First-principles data

Q: What does r2SCAN+rVV10 give for tin(II) telluride (SnTe) (Cmcm, #63)?
A: The reflectance at a wavelength of 450 nm is 68 %, the reflectance at a wavelength of 550 nm is 65 %, the reflectance at a wavelength of 633 nm is 64 % and the reflectance at a wavelength of 650 nm is 63 %.

Task: estimate the r2SCAN+rVV10 result for La3 O1 Zn1 (Imma, #74).
Answer: reflectance at a wavelength of 450 nm 59 %, reflectance at a wavelength of 550 nm 65 %, reflectance at a wavelength of 633 nm 62 % and reflectance at a wavelength of 650 nm 61 %

Task: estimate the r²SCAN result for Au2 Mg3 (P$\bar{3}$m1, #164).
Answer: reflectance at a wavelength of 450 nm 66 %, reflectance at a wavelength of 550 nm 70 %, reflectance at a wavelength of 633 nm 61 % and reflectance at a wavelength of 650 nm 60 %

Task: estimate the r²SCAN result for Ag1 Ga2 Mg1 (I4/mmm, #139).
Answer: reflectance at a wavelength of 450 nm 84 %, reflectance at a wavelength of 550 nm 84 %, reflectance at a wavelength of 633 nm 84 % and reflectance at a wavelength of 650 nm 84 %

Task: estimate the r2SCAN+rVV10 result for Y6As3TeSe2 (C2/m).
Answer: reflectance at a wavelength of 450 nm 27 %, reflectance at a wavelength of 550 nm 21 %, reflectance at a wavelength of 633 nm 12 % and reflectance at a wavelength of 650 nm 10 %

Q: What does r²SCAN give for Al3 Pd2 Rh1 Zr3 (P$\bar{6}$2m, #189)?
A: The reflectance at a wavelength of 450 nm is 50 %, the reflectance at a wavelength of 550 nm is 54 %, the reflectance at a wavelength of 633 nm is 58 % and the reflectance at a wavelength of 650 nm is 59 %.

Q: What does r²SCAN give for Li2 Ni12 P7 (P$\bar{6}$, #174)?
A: The reflectance at a wavelength of 450 nm is 45 %, the reflectance at a wavelength of 550 nm is 54 %, the reflectance at a wavelength of 633 nm is 54 % and the reflectance at a wavelength of 650 nm is 54 %.

Task: estimate the r²SCAN result for SrLa4Al5 (P4/mmm).
Answer: reflectance at a wavelength of 450 nm 65 %, reflectance at a wavelength of 550 nm 59 %, reflectance at a wavelength of 633 nm 60 % and reflectance at a wavelength of 650 nm 61 %

Task: estimate the r²SCAN result for Ti6IrN4 (Cmcm).
Answer: reflectance at a wavelength of 450 nm 51 %, reflectance at a wavelength of 550 nm 54 %, reflectance at a wavelength of 633 nm 54 % and reflectance at a wavelength of 650 nm 55 %

Q: What does r²SCAN give for LaMg11 (I41/amd)?
A: The reflectance at a wavelength of 450 nm is 77 %, the reflectance at a wavelength of 550 nm is 74 %, the reflectance at a wavelength of 633 nm is 78 % and the reflectance at a wavelength of 650 nm is 78 %.

Q: What does r²SCAN give for Sr3Cu4Sn4 (I-43m)?
A: The reflectance at a wavelength of 450 nm is 50 %, the reflectance at a wavelength of 550 nm is 55 %, the reflectance at a wavelength of 633 nm is 57 % and the reflectance at a wavelength of 650 nm is 56 %.

Task: estimate the r²SCAN result for Ag1 Ga3 La2 Pt4 (P$\bar{4}$m2, #115).
Answer: reflectance at a wavelength of 450 nm 40 %, reflectance at a wavelength of 550 nm 45 %, reflectance at a wavelength of 633 nm 56 % and reflectance at a wavelength of 650 nm 57 %

Task: estimate the r²SCAN result for Cu3 Ge4 La2 Zn1 (P$\bar{4}$m2, #115).
Answer: reflectance at a wavelength of 450 nm 52 %, reflectance at a wavelength of 550 nm 52 %, reflectance at a wavelength of 633 nm 52 % and reflectance at a wavelength of 650 nm 51 %

Task: estimate the r²SCAN result for Ag4 Al1 Au4 (I4/mmm, #139).
Answer: reflectance at a wavelength of 450 nm 61 %, reflectance at a wavelength of 550 nm 83 %, reflectance at a wavelength of 633 nm 88 % and reflectance at a wavelength of 650 nm 88 %

Task: estimate the r2SCAN+rVV10 result for Ir1 Pd1 Se4 (P2/m, #10).
Answer: reflectance at a wavelength of 450 nm 48 %, reflectance at a wavelength of 550 nm 55 %, reflectance at a wavelength of 633 nm 57 % and reflectance at a wavelength of 650 nm 57 %

Q: What does r²SCAN give for C1 La6 N3 O2 (C2/m, #12)?
A: The reflectance at a wavelength of 450 nm is 18 %, the reflectance at a wavelength of 550 nm is 19 %, the reflectance at a wavelength of 633 nm is 16 % and the reflectance at a wavelength of 650 nm is 16 %.

Task: estimate the r²SCAN result for Au1 Ni4 Ta1 (F$\bar{4}$3m, #216).
Answer: reflectance at a wavelength of 450 nm 54 %, reflectance at a wavelength of 550 nm 52 %, reflectance at a wavelength of 633 nm 64 % and reflectance at a wavelength of 650 nm 65 %

Q: What does r²SCAN give for Ga1 N1 V3 (Pm$\bar{3}$m, #221)?
A: The reflectance at a wavelength of 450 nm is 50 %, the reflectance at a wavelength of 550 nm is 48 %, the reflectance at a wavelength of 633 nm is 51 % and the reflectance at a wavelength of 650 nm is 51 %.

Q: What does r²SCAN give for Cu1 Hf1 Zn4 (P4/mmm, #123)?
A: The reflectance at a wavelength of 450 nm is 54 %, the reflectance at a wavelength of 550 nm is 52 %, the reflectance at a wavelength of 633 nm is 58 % and the reflectance at a wavelength of 650 nm is 60 %.

Task: estimate the r²SCAN result for Ga1 Ge1 La1 (Cc, #9).
Answer: reflectance at a wavelength of 450 nm 46 %, reflectance at a wavelength of 550 nm 44 %, reflectance at a wavelength of 633 nm 49 % and reflectance at a wavelength of 650 nm 50 %

Q: What does r²SCAN give for Hf1 Mn4 Ta5 (P4/mmm, #123)?
A: The reflectance at a wavelength of 450 nm is 58 %, the reflectance at a wavelength of 550 nm is 57 %, the reflectance at a wavelength of 633 nm is 57 % and the reflectance at a wavelength of 650 nm is 57 %.

Task: estimate the r²SCAN result for Cu2PdTe4 (Imma).
Answer: reflectance at a wavelength of 450 nm 56 %, reflectance at a wavelength of 550 nm 62 %, reflectance at a wavelength of 633 nm 58 % and reflectance at a wavelength of 650 nm 59 %

Task: estimate the r2SCAN+rVV10 result for Ge1 Ni5 Se2 (I4/mmm, #139).
Answer: reflectance at a wavelength of 450 nm 59 %, reflectance at a wavelength of 550 nm 63 %, reflectance at a wavelength of 633 nm 63 % and reflectance at a wavelength of 650 nm 63 %

Q: What does r²SCAN give for Au4 Ba1 In2 (I4/mmm, #139)?
A: The reflectance at a wavelength of 450 nm is 63 %, the reflectance at a wavelength of 550 nm is 68 %, the reflectance at a wavelength of 633 nm is 69 % and the reflectance at a wavelength of 650 nm is 69 %.

Task: estimate the r²SCAN result for C1 S3 Zr3 (P2$_1$/m, #11).
Answer: reflectance at a wavelength of 450 nm 35 %, reflectance at a wavelength of 550 nm 35 %, reflectance at a wavelength of 633 nm 37 % and reflectance at a wavelength of 650 nm 37 %

Task: estimate the r²SCAN result for Zr5Mo (P4/mmm).
Answer: reflectance at a wavelength of 450 nm 51 %, reflectance at a wavelength of 550 nm 48 %, reflectance at a wavelength of 633 nm 56 % and reflectance at a wavelength of 650 nm 56 %

Q: What does r²SCAN give for Ru5 Ti6 W1 (Immm, #71)?
A: The reflectance at a wavelength of 450 nm is 60 %, the reflectance at a wavelength of 550 nm is 63 %, the reflectance at a wavelength of 633 nm is 61 % and the reflectance at a wavelength of 650 nm is 61 %.

Q: What does r2SCAN+rVV10 give for Ag1 Bi1 In3 (P2$_1$/m, #11)?
A: The reflectance at a wavelength of 450 nm is 80 %, the reflectance at a wavelength of 550 nm is 79 %, the reflectance at a wavelength of 633 nm is 78 % and the reflectance at a wavelength of 650 nm is 78 %.

Q: What does r²SCAN give for Cr2 Fe1 V1 (F$\bar{4}$3m, #216)?
A: The reflectance at a wavelength of 450 nm is 55 %, the reflectance at a wavelength of 550 nm is 56 %, the reflectance at a wavelength of 633 nm is 54 % and the reflectance at a wavelength of 650 nm is 55 %.

Q: What does r²SCAN give for LaPd (Cmcm)?
A: The reflectance at a wavelength of 450 nm is 39 %, the reflectance at a wavelength of 550 nm is 49 %, the reflectance at a wavelength of 633 nm is 51 % and the reflectance at a wavelength of 650 nm is 51 %.

Task: estimate the r2SCAN+rVV10 result for Co1 La5 Sb2 (Pbam, #55).
Answer: reflectance at a wavelength of 450 nm 43 %, reflectance at a wavelength of 550 nm 44 %, reflectance at a wavelength of 633 nm 45 % and reflectance at a wavelength of 650 nm 44 %

Task: estimate the r²SCAN result for Cu9 La3 Zn2 (Immm, #71).
Answer: reflectance at a wavelength of 450 nm 53 %, reflectance at a wavelength of 550 nm 61 %, reflectance at a wavelength of 633 nm 64 % and reflectance at a wavelength of 650 nm 65 %